formula; symmetry; case; theory; remark; result
MoTe2; P21/m; -; LDA (VWN); -; density of states within about 0.4 eV of the Fermi level 0.371 states/eV per atom
Nb3TiO8; P2/m; +1.5% uniaxial strain along [001]; PBEsol; -; "density of states within about 0.4 eV of the Fermi level 0.463 states/eV per atom; energy relative to the unstrained cell 1.079 meV/atom; uniaxial stress, positive in tension 2.117 GPa"
Hf2WMo3N6; P3m1; -1.5% biaxial strain in the (0001) plane; PBEsol; -; "density of states within about 0.4 eV of the Fermi level 0.334 states/eV per atom; energy relative to the unstrained cell 9.945 meV/atom; mean in-plane stress, positive in tension -10.43 GPa"
Sc5Al2P7; C2/m; +1% biaxial strain in the (010) plane; PBEsol; -; "density of states within about 0.4 eV of the Fermi level 0.172 states/eV per atom; energy relative to the unstrained cell 2.527 meV/atom; mean in-plane stress, positive in tension 2.340 GPa"
RuTaNbO6; C2/m; -; r2SCAN; doubtful; density of states within about 0.4 eV of the Fermi level 0.343 states/eV per atom
CrTiNbN3; P-3m1; P-3m1 order with 33% unlike pairs; WC; -; "density of states within about 0.4 eV of the Fermi level 0.440 states/eV per atom; spin polarisation near the Fermi level 1.92 %; largest spin moment on one atom 2.153 μB"
WReS3Se; P3m1; -; r2SCAN; -; "density of states within about 0.4 eV of the Fermi level 0.385 states/eV per atom; spin polarisation near the Fermi level 42.25 %; largest spin moment on one atom 0.839 μB"
ZrHfGe2S8; Immm; on the lattice of ZrTiGe2S8; PBE; -; density of states within about 0.4 eV of the Fermi level 0.183 states/eV per atom